Simulation summary

InCrO2 (space group R-3m), +1% biaxial strain in the (11-20) plane
functional: DFT-HSE06
volume: 12.8 Å³ per atom

ordered In0.5Al0.5N (space group R3m), ε_biax = -0.8% in the (10-10) plane
functional: DFT-PBEsol
energy relative to the unstrained cell: 1.704 meV/atom
mean in-plane stress, positive in tension: -2.535 GPa

AlC4Hf2Zr (space group Pmmm)
functional: SevenNet-l3i5 (machine-learned potential)
shear modulus (Hill average): 139.9 GPa
Young's modulus (Hill average): 345.0 GPa
Poisson's ratio (Hill average): 0.233
longitudinal speed of sound in a polycrystal: 6.745 km/s
transverse speed of sound in a polycrystal: 3.981 km/s
elastic Debye temperature: 568.9 K

CIn2NTi6 (space group Fm-3m)
functional: DFT-PBEsol
volume: 14.5 Å³ per atom